First-principles data

MgCuZn [Imma] | DFT (r2SCAN) | theoretical density 5.72 g/cc | E_hull (compound itself excluded from the hull) -19 meV per atom | cohesive energy 2.57 eV per atom | N(E_F) 0.23 per eV per atom
elpasolite cesium sodium bismuth chloride | r2SCAN+rVV10 | theoretical density 3.78 g/cc | E_hull (compound itself excluded from the hull) -12 meV per atom | cohesive energy 3.25 eV per atom